formula & symmetry & system & theory & remark & result \\
\hline
CsRbK2Ca4Sb4 & I4mm, #107 & - & AK13 & doubtful & conduction-band effective mass 2.38 m₀ \\
YAsO & Imm2 & (100) surface, 9.8 Å film & r2SCAN meta-GGA & doubtful: the cell's symmetry or starting geometry may have kept it from a lower structure & density of electronic states g(E) within roughly 0.2 eV on either side of the Fermi level 0.378 states/eV per atom \\
Sc2Se & - & thin (100)-oriented layer, about 7 Å thick, with Ag for the outermost Sc & HSE06 hybrid DFT & - & calculated energy band gap 0.0 eV \\
NbMn2 & P63/mmc & (10-10) surface, 12.4 Å film & r2SCAN meta-GGA & - & density of electronic states g(E) within roughly 0.2 eV on either side of the Fermi level 1.361 states/eV per atom \\
InAl4AsSb3P & Cm, #8 & - & r2SCAN meta-GGA & - & formation energy -0.4 eV/atom \\
Sc2InGa2N5 & C2/m, #12 & (1 0 0) surface plane, 10.4 Å film & DFT (PBEsol) & - & calculated minimum direct band gap 0.580 eV \\
Nb5Si3 & Fmmm & Cr substituting for Nb (4-fold site), 1 in 20 & r2SCAN meta-GGA & - & cell length a 9.250 Å; b 9.257 Å; c 11.91 Å; mean dopant-site bond length (CN = 4) 2.492 Å; relative change in mean atomic volume -1.033 % \\
Ta2Co3Au2 & R-3m, #166 & (0001) surface plane, 19.9 Å film & HSE06 hybrid DFT & - & calculated energy band gap 0.0 eV \\